First-principles data

Crystal & Case & Method & Remark & log10 of the relative uptake rate, Si₃N₄ vs. SiO₂, at 250 °C & log10 of the relative uptake rate, Si₃N₄ vs. SiO₂, at 400 °C & log10 of the relative uptake rate, Si₃N₄ vs. SiO₂, at 550 °C \\
\hline
NH₂/NH-terminated a-Si₃N₄ (4.3 and 4.3 nm⁻², respectively) versus OH-terminated a-SiO₂ (4.1 nm⁻²) & initial uptake of MoOF4 with no inhibitor, gas-phase precursor at a pressure of 10 Pa & transition-state theory on optB88-vdW//r2SCAN+rVV10 (no better than guessing on published processes) & r2SCAN+rVV10 missed its lab check on sticking probabilities; first steps on ideal surfaces, not a film's selectivity; one patch of a glass that a learned potential made; the slab has a lower form; this approach missed its lab check on selectivity & 0.1 & 0.8 & 1.4 \\